Simulation summary

PBEsol on r2SCAN geometries gives one impact of a neutral 50 eV Ar atom on β-Si3N4(0001) with 6.0 OH and 6.0 NH per nm² (incident along the normal, aimed at a point 0.1 Å from the highest Si atom, on a line that passes 0.96 Å from O 1.2 Å above the top and 1.84 Å from H 1.1 Å above the top, slab at 0 K) (remark: not checked against measurements; one trajectory, not a mean) a lasting energy change (of the relaxed slab and whatever left it, at rest, over the untouched slab and the free projectile) of 4.04 eV. PBEsol on r2SCAN geometries gives one impact of a neutral 25 eV Ar atom on H/Si(110) with one H atop every surface Si atom (0° incidence (along the normal), aimed 0.1 Å from the top Si atom, passing an H 1.2 Å above the top at 0.91 Å and an Si at the top at 0.10 Å, slab temperature 0 K) (remark: not checked against measurements; one trajectory, not a mean) a lasting energy change (of the relaxed slab and whatever left it, at rest, over the untouched slab and the free projectile) of 3.88 eV. RPBE on r2SCAN geometries predicts that one impact of a neutral 50 eV Ar atom on (100) face of Si0.5Ge0.5 with a dimer reconstruction of 2×1 periodicity and one chemisorbed chlorine per dimer atom (incident at 55° from the normal, on a line that passes 1.64 Å from Cl 2.0 Å above the top and 1.44 Å from Cl 1.9 Å above the top, slab at 0 K) (remark: not checked against measurements; a longer run might end differently; one trajectory, not a mean) has a lasting energy change (of the relaxed slab and whatever left it, at rest, over the untouched slab and the free projectile) of 2.41 eV. DFT (r2SCAN) gives one impact of a neutral 25 eV He atom on clean (100)-oriented tungsten surface (normal incidence, impact line 1.45 Å from a top W atom and 1.35 Å from another W atom 1.5 Å below the top, slab at 0 K) (remark: not checked against measurements; a longer run might end differently; one trajectory, not a mean) a lasting energy change (of the relaxed slab holding the He and whatever left it, at rest, over the untouched slab and the free projectile) of 6.04 eV.